Computed values

compound; symmetry; theory; remark; result
Au₈TaZr; Cmmm, #65; EAM (force field); doubtful: it relaxed to a cell whose proportions differ from the given one's by over 8%; frequency of the highest optical mode at Γ in the computed cell 167.5 cm-1
PbCdBaSrTe₄; P1̄, #2; SevenNet-l3i5 (machine-learned potential); -; frequency of the highest optical mode at Γ in the computed cell 131.6 cm-1
Sn₃Ba₄TeS₁₂; Pm, #6; PET-OMat-S (machine-learned potential); -; "frequency of the highest optical mode at Γ in the computed cell 318.3 cm-1; mixing energy relative to BaTeS₃ and BaSnS₃ in the Pnma structure 18.35 meV per atom"
Zn₈HgCdS₂Te₈; Cm, #8; PET-OMAD-S (machine-learned potential); -; "frequency of the highest optical mode at Γ in the computed cell 299.5 cm-1; mixing energy relative to HgZn₄STe₄ and CdZn₄STe₄ in the R3m structure 0.037 meV per atom"
PdNi₂Co₂Si₁₀; Imm2, #44; GFN1-xTB (tight binding); -; frequency of the highest optical mode at Γ in the computed cell 375.9 cm-1
Li₃NaC₂O₆; P3̄m1, #164; PBEsol; -; frequency of the highest optical mode at Γ in the computed cell 1466 cm-1
UNaKCsCl₆; F4̄3m, #216; PBEsol; -; "frequency of the highest optical mode at Γ in the computed cell 283.4 cm-1; largest local spin magnetic moment μ_spin 2.617 μ_B"
Cs2LiAgBrCl3; Pmm2; MACE-MPA-0 (machine-learned potential); -; frequency of the highest optical mode at Γ in the computed cell 376.8 cm-1
In₄TeS₃; Fmm2, #42; PET-MAD-S 1.6 (machine-learned potential); -; frequency of the highest optical mode at Γ in the computed cell 319.4 cm-1
Ti6Cu4In3Pb3; Amm2; PET-OMat-S (machine-learned potential); -; frequency of the highest optical mode at Γ in the computed cell 224.9 cm-1
SrPtSb2; Cmcm; PET-OMat-S (machine-learned potential); -; frequency of the highest optical mode at Γ in the computed cell 167.5 cm-1
MgCaN₁₂; F222, #22; PET-OMAD-S (machine-learned potential); -; frequency of the highest optical mode at Γ in the computed cell 2214 cm-1
Ru6GaGe; P-6m2; PBEsol; -; frequency of the highest optical mode at Γ in the computed cell 259.4 cm-1
Zn3Hg3Se4Te2; Cm; MACE-MPA-0 (machine-learned potential); -; "frequency of the highest optical mode at Γ in the computed cell 195.3 cm-1; mixing energy relative to Hg₃Se₂Te and Zn₃Se₂Te in the P31m structure 18.02 meV per atom"
CuFeZn₂Na₄F₁₂; Cm, #8; SevenNet-0 (machine-learned potential); -; frequency of the highest optical mode at Γ in the computed cell 419.5 cm-1
BaSr2ReO6; I4/m; MACE-MPA-0 (machine-learned potential); -; frequency of the highest optical mode at Γ in the computed cell 730.6 cm-1
Al₄AgNi₇Ti₄; P4̄3m, #215; EAM (force field); -; "frequency of the highest optical mode at Γ in the computed cell 311.1 cm-1; mixing energy relative to TiAg₂Al and TiNi₂Al in the Fm3̄m structure 23.22 meV per atom"
Cr5Al6; Immm; MACE-MPA-0 (machine-learned potential); not the ground state; frequency of the highest optical mode at Γ in the computed cell 329.0 cm-1
Sn₂Pb₂SeSTe₂; Pmm2, #25; PBEsol; -; frequency of the highest optical mode at Γ in the computed cell 165.4 cm-1
Zn₄TeS₃; P4̄3m, #215; PBEsol; -; "frequency of the highest optical mode at Γ in the computed cell 290.5 cm-1; mixing energy relative to ZnS and ZnTe in the F4̄3m structure 51.62 meV per atom"